{"compound": "gas-phase reaction ScMe3 + NH3 → ScMe2(NH2) + CH4", "method": "r²SCAN-D4//PBE0-D3(BJ)", "remark": "not checked against measurements", "enthalpy of reaction at 298 K [kJ mol⁻¹]": -130.0}
{"compound": "gas-phase reaction PH2(OiPr) → PH2(OH) + propene", "method": "PBE0-D3(BJ)", "remark": "not checked against measurements", "enthalpy of reaction at 298 K [kJ mol⁻¹]": 81.2, "entropy of reaction at 298 K and 1 bar [J/(mol K)]": 170}
{"compound": "gas-phase reaction LaH3 + H2O → LaH2(OH) + H2", "method": "ωB97M-V//PBE0-D3(BJ)", "remark": "not checked against measurements", "enthalpy of reaction at 298 K [kJ mol⁻¹]": -185.8, "free energy change ΔG for the reaction at 298 K, 1 bar [kJ mol⁻¹]": -183, "free energy change ΔG for the reaction at 500 K, 1 bar [kJ mol⁻¹]": -182, "free energy change ΔG for the reaction at 700 K, 1 bar [kJ mol⁻¹]": -182}
{"compound": "gas-phase reaction dmbd → CH3C(CH2)C(CH2)CH2 + H", "system": "dmbd: 2,3-dimethylbutadiene", "method": "ωB97M(2)//PBE0-D3(BJ)", "remark": "not checked against measurements", "enthalpy of reaction at 298 K [kJ mol⁻¹]": 382.3}
{"compound": "gas-phase reaction Mg(OEt)2 → MgH(OEt) + MeCHO", "method": "r²SCAN-D4//PBE0-D3(BJ)", "remark": "not checked against measurements", "enthalpy of reaction at 298 K [kJ mol⁻¹]": 170.9}
{"compound": "the gas-phase reaction ScH3 + H2O → ScH2(OH) + H2", "method": "ωB97M-V//PBE0-D3(BJ)", "remark": "not checked against measurements", "enthalpy of reaction at 298 K [kJ mol⁻¹]": -188.7, "free energy change ΔG for the reaction at 298 K, 1 bar [kJ mol⁻¹]": -187, "free energy change ΔG for the reaction at 500 K, 1 bar [kJ mol⁻¹]": -186, "free energy change ΔG for the reaction at 700 K, 1 bar [kJ mol⁻¹]": -186}
{"compound": "gas-phase reaction TaF4(NiPr2) → TaF4(NHiPr) + propene", "method": "CCSD(T)//PBE0-D3(BJ)", "remark": "not checked against measurements", "enthalpy of reaction at 298 K [kJ mol⁻¹]": 67.2}
{"compound": "gas-phase reaction B(NHtBu)3 → B(NH2)(NHtBu)2 + Me2C=CH2", "method": "ωB97M-V//PBE0-D3(BJ)", "remark": "not checked against measurements", "enthalpy of reaction at 298 K [kJ mol⁻¹]": 57.6, "free energy change ΔG for the reaction at 298 K, 1 bar [kJ mol⁻¹]": -5, "free energy change ΔG for the reaction at 500 K, 1 bar [kJ mol⁻¹]": -49, "free energy change ΔG for the reaction at 700 K, 1 bar [kJ mol⁻¹]": -93}
{"compound": "gas-phase reaction Hdmap → CH3N(CH3)CH2CHCH2 + H2O", "system": "Hdmap: 1-dimethylamino-2-propanol", "method": "CCSD(T)//PBE0-D3(BJ)", "remark": "not checked against measurements", "enthalpy of reaction at 298 K [kJ mol⁻¹]": 62.2}
{"compound": "the gas-phase reaction Hf(tBu)(NMe2)3 → HfH(NMe2)3 + Me2C=CH2", "method": "r²SCAN-D4//PBE0-D3(BJ)", "remark": "not checked against measurements", "enthalpy of reaction at 298 K [kJ mol⁻¹]": 87.3}
{"compound": "the gas-phase reaction Al(EtCp)Cl2 → Al(cyclo[C(CH2)CHCHCHCH])Cl2 + CH3", "method": "r²SCAN+rVV10//PBE0-D3(BJ)", "remark": "not checked against measurements", "enthalpy of reaction at 298 K [kJ mol⁻¹]": 297.0}
{"compound": "gas-phase reaction HfF4 + HI → HfF3I + HF", "method": "PBE0-D3(BJ)//ωB97X-D3(BJ)", "remark": "the same calculation in ωB97M-V missed its lab check on transition metals' reaction enthalpies", "ΔH_rxn at 298 K [kJ mol⁻¹]": 32.6}
{"compound": "gas-phase reaction AlCp → Al + Cp", "method": "RPBE//PBE0-D3(BJ)", "remark": "not checked against measurements", "enthalpy of reaction at 298 K [kJ mol⁻¹]": 353.4}
{"compound": "gas-phase reaction Co(acac)2 + HF → CoF(acac) + Hacac", "system": "acac: acetylacetonato", "method": "r²SCAN-D4//PBE0-D3(BJ)", "remark": "not checked against measurements", "enthalpy of reaction at 298 K [kJ mol⁻¹]": 73.8}
{"compound": "the gas-phase reaction POF3 → PF2O + F", "method": "ωB97M-V//PBE0-D3(BJ)", "remark": "not checked against measurements", "enthalpy of reaction at 298 K [kJ mol⁻¹]": 588.6}
{"compound": "metathesis reaction PtCl2(CO)2(g) + SiH3N(CH3)2(g) → Pt(N(CH3)2)Cl(CO)2(g) + SiH3Cl(g)", "method": "CCSD(T)//ωB97X-D3(BJ)", "remark": "not checked against measurements", "ΔH_rxn at 298 K [kJ mol⁻¹]": 33.6}
{"compound": "gas-phase reaction ZrF4 → ZrF3 + F", "method": "rev-vdW-DF2//PBE0-D3(BJ)", "remark": "not checked against measurements", "enthalpy of reaction at 298 K [kJ mol⁻¹]": 672.6}
{"compound": "gas-phase reaction AlH2(N(CH3)2) → AlH2(CH3NCH2) + H", "method": "ωB97M(2)//PBE0-D3(BJ)", "remark": "not checked against measurements", "enthalpy of reaction at 298 K [kJ mol⁻¹]": 382.4}
{"compound": "gas-phase reaction InF3 + CH3OH → In(CH3O)F2 + HF", "method": "PW6B95-D3(BJ)//ωB97X-D3(BJ)", "ΔH_rxn at 298 K [kJ mol⁻¹]": 23.7}
{"compound": "gas-phase reaction In(iBu)Cl2 → InHCl2 + Me2C=CH2", "method": "ωB97M-V//PBE0-D3(BJ)", "remark": "not checked against measurements", "enthalpy of reaction at 298 K [kJ mol⁻¹]": 100.9, "free energy change ΔG for the reaction at 298 K, 1 bar [kJ mol⁻¹]": 51, "free energy change ΔG for the reaction at 500 K, 1 bar [kJ mol⁻¹]": 14, "free energy change ΔG for the reaction at 700 K, 1 bar [kJ mol⁻¹]": -23}
{"compound": "gas-phase reaction Si(NiPr2)(OMe)3 → SiH(OMe)3 + iPrN=CMe2", "method": "r²SCAN-D4//PBE0-D3(BJ)", "remark": "not checked against measurements", "enthalpy of reaction at 298 K [kJ mol⁻¹]": 135.8}
{"compound": "gas-phase reaction AlH(CH3)2 → Al(CH3) + CH4", "method": "r²SCAN+rVV10//PBE0-D3(BJ)", "remark": "not checked against measurements", "enthalpy of reaction at 298 K [kJ mol⁻¹]": 120.5}
{"compound": "gas-phase reaction MoI4 → MoI3 + I", "method": "optB88-vdW//PBE0-D3(BJ)", "remark": "not checked against measurements", "enthalpy of reaction at 298 K [kJ mol⁻¹]": 250.0}
{"compound": "gas-phase reaction Ir(EtCp)(cod) → IrH(cod) + cyclo[C(CHCH3)CHCHCHCH]", "system": "cod: 1,5-cyclooctadiene", "method": "r²SCAN+rVV10//PBE0-D3(BJ)", "remark": "not checked against measurements", "enthalpy of reaction at 298 K [kJ mol⁻¹]": 334.0}